When MgS₂ in R3̄m (C2/m before relaxation) is calculated with PBE, the lowest optical phonon at the zone centre (negative if imaginary) is 164.0 cm⁻¹. When InGa₂N₃ in Cm (-1% biaxial strain parallel to (100)) is calculated with PBE, the lattice constant a is 12.35 Å, the lattice constant b is 3.295 Å, the lattice constant c is 7.905 Å, the density is 6.324 g/cm³, the mean distance to the nearest neighbour is 1.991 Å and the shortest distance from N to its first shell of neighbours is 1.938 Å. When KSb₂NbO₆ in P4mm is calculated with SevenNet-0+D3(BJ) (machine-learned potential), the formation energy is -1.71 eV per atom. We ran HSE06 on Sc₅AlN₆ in P3̄m1 (remark: doubtful: the step to a band edge, which was taken from another method's bands, may not hold here) and found that its calculated smallest direct gap is 2.264 eV.